Simulation summary

Formula  Theory  Remark  Result
WC (10-10)/Pd (111) interface  r2SCAN+rVV10  -  work of separation 4.60 J m⁻²; shortest interatomic distance across the interface 1.97 Å; Φ(WC) − Φ(Pd) 0.307 eV
SiO2 (101) (P41212)/Ba5Ta4O15 (0001) interface  r2SCAN+rVV10  -  work of separation 0.391 J m⁻²; shortest interatomic distance across the interface 2.51 Å; dipole potential step across the interface 2.08 eV
LaCuO3 (01-12)/MoO3 (100) interface  r2SCAN+rVV10  this method failed a lab check: work of separation  work of separation 1.02 J m⁻²
Pt2Si (101)/Er2O2Se (01-11) interface  r2SCAN+rVV10  this method failed a lab check: work of separation  work of separation 1.12 J m⁻²
SrF2 (111)/rhombohedral InSe (0001) interface  r2SCAN+rVV10  -  work of separation 0.302 J m⁻²; shortest interatomic distance across the interface 3.47 Å; dipole potential step across the interface -0.000355 eV
P63mc ZnS(10-10) [4H polytype] on I4/mmm Bi2O2Se(101)  r2SCAN+rVV10  -  work of separation 0.622 J m⁻²; shortest interatomic distance across the interface 2.42 Å; dipole potential step across the interface 0.986 eV
Ti5Si4 (001)/BAs (100) interface  r2SCAN+rVV10  this method failed a lab check: work of separation  work of separation 3.49 J m⁻²
ZnGa2O4 (110)/InP (110) interface  r2SCAN+rVV10  -  work of separation 1.22 J m⁻²; shortest interatomic distance across the interface 2.20 Å; dipole potential step across the interface 0.559 eV
ScS (100)/TaB (111) interface  r2SCAN+rVV10  -  work of separation 2.43 J m⁻²; shortest interatomic distance across the interface 2.29 Å; Φ(ScS) − Φ(TaB) -1.58 eV
Ag (100)/YF3 (010) interface  r2SCAN+rVV10  this method failed a lab check: work of separation  work of separation 0.380 J m⁻²
Si (100)/RuP2 (101) interface  r2SCAN+rVV10  -  work of separation 2.66 J m⁻²; shortest interatomic distance across the interface 2.19 Å; dipole potential step across the interface -0.105 eV
P63mc BeO(10-10) on Fm-3m SrO(100)  r2SCAN+rVV10  -  work of separation 0.801 J m⁻²; shortest interatomic distance across the interface 1.64 Å; dipole potential step across the interface 2.29 eV
TaON (11-1)/monoclinic ZrO2 (11-1) interface  r2SCAN+rVV10  -  work of separation 3.11 J m⁻²; shortest interatomic distance across the interface 1.97 Å; dipole potential step across the interface 0.453 eV
W (110) in contact with anti-rutile-structured Ti2N (110)  r2SCAN+rVV10  -  work of separation 3.69 J m⁻²; Wad (capped at 2γ_metal) 3.69 J m⁻²; contact angle θ 93.3 degrees; interfacial distance 2.00 Å
YSb (100)/Ge (110) interface, lattice match 2  r2SCAN+rVV10  this method failed a lab check: work of separation  work of separation 1.04 J m⁻²
cubic CdSe (110)/CaPtO3 (110) interface  r2SCAN+rVV10  -  work of separation 1.08 J m⁻²; shortest interatomic distance across the interface 2.12 Å; dipole potential step across the interface -0.506 eV
Na (100)/MgSe2 (100) interface  r2SCAN+rVV10  this method failed a lab check: work of separation  work of separation 1.42 J m⁻²
Nb2C (100)/BaSnF6 (11-20) interface, lattice match 2  r2SCAN+rVV10  this method failed a lab check: work of separation  work of separation 2.70 J m⁻²
YP (100)/LiI (100) interface  r2SCAN+rVV10  this method failed a lab check: work of separation  work of separation 0.291 J m⁻²
CdCl2 (0001)/trigonal La2O3 (0001) interface  r2SCAN+rVV10  -  work of separation 0.372 J m⁻²; shortest interatomic distance across the interface 3.25 Å; dipole potential step across the interface -0.431 eV
I41/a SrWO4(001) on C2/c Y2MoO6(100)  r2SCAN+rVV10  -  work of separation 1.08 J m⁻²; shortest interatomic distance across the interface 2.27 Å; dipole potential step across the interface 0.374 eV
Li2S (111)/PbTi3O7 (101) interface  r2SCAN+rVV10  -  work of separation 0.646 J m⁻²; shortest interatomic distance across the interface 1.95 Å; dipole potential step across the interface -0.973 eV
Pt (111)/Zn (0001) interface  r2SCAN+rVV10  -  work of separation 3.16 J m⁻²; shortest interatomic distance across the interface 2.47 Å; Φ(Pt) − Φ(Zn) 1.63 eV
Pt2Ge (10-10)/BeS (110) interface, lattice match 2  r2SCAN+rVV10  this method failed a lab check: work of separation  work of separation 1.05 J m⁻²